Simulation summary

- TeAsBr (P3m1, #156): r2SCAN+D4 direction-averaged hole mass m_h (harmonic mean) 0.680 mₑ
- BaSrTe2O8 (R-3, #148): HSE06 (remark: doubtful) direction-averaged hole mass m_h (harmonic mean) 3.166 mₑ
- Ca2Zn2Sb2O (P63/mmc, #194): AM05 direction-averaged hole mass m_h (harmonic mean) 0.145 mₑ
- LiLuNiSn (F-43m, #216): OFR2 direction-averaged hole mass m_h (harmonic mean) 0.277 mₑ
- wolframite-type gallium orthoniobate: WC (remark: doubtful) direction-averaged hole mass m_h (harmonic mean) 2.041 mₑ
- Cd4SSe2Te (Pmm2, #25): GGA-PBEsol direction-averaged hole mass m_h (harmonic mean) 0.144 mₑ, G_H 15.26 GPa, aggregate Young's modulus Y (VRH) 41.62 GPa, ν (Hill average) 0.364, v_L (polycrystal) 3.580 km s⁻¹
- LaYCN2O2 (P3m1): mBEEF (remark: doubtful) direction-averaged hole mass m_h (harmonic mean) 2.898 mₑ
- B3P2N (P3m1): LDA direction-averaged hole mass m_h (harmonic mean) 0.384 mₑ
- CsScS2 (R-3m): r2SCAN+rVV10 direction-averaged hole mass m_h (harmonic mean) 0.530 mₑ
- YH2S2Cl (P21/m, #11): BEEF-vdW (remark: doubtful) direction-averaged hole mass m_h (harmonic mean) 1.013 mₑ
- HgInGaTe4 (I-4, #82): r²SCAN direction-averaged hole mass m_h (harmonic mean) 0.216 mₑ, G_H 16.30 GPa, aggregate Young's modulus Y (VRH) 41.03 GPa, elastic constant C11 42.05 GPa, elastic constant C12 22.19 GPa
- Sr3PCl3 (Pm-3m): r²SCAN direction-averaged hole mass m_h (harmonic mean) 0.461 mₑ
- cesium hexafluoroiodate(V) (CsIF6) (R-3, #148): GGA-PBEsol (remark: doubtful) direction-averaged hole mass m_h (harmonic mean) 3.970 mₑ
- CaZn3SeTe3 (R3m, #160): GGA-PBEsol direction-averaged hole mass m_h (harmonic mean) 0.342 mₑ
- zirconium orthogermanate (ZrGeO4) (I41/amd, #141): GGA-PBEsol direction-averaged hole mass m_h (harmonic mean) 2.344 mₑ, G_H 84.41 GPa, aggregate Young's modulus Y (VRH) 222.7 GPa, elastic constant C11 354.7 GPa, elastic constant C12 79.61 GPa, elastic constant C13 142.4 GPa
- NbIrSi (F-43m, #216): r²SCAN (remark: doubtful) direction-averaged hole mass m_h (harmonic mean) 0.675 mₑ